DFT results

MS-B86bl run on Re7 Si6 U4 in Im-3m, cubic finished: DOS within ~0.4 eV of EF = 0.841 states/eV per atom
HSE06 run on Al2 Fe1 Mg1 Rh4 in P4/mmm, tetragonal, neutral Mg-on-Al antisite defect (site 2 of 2), relative to the pure elements, supercell of 32 atoms (remark: doubtful: it includes the strain energy of another functional's geometry) finished: ΔEf = 1.6 eV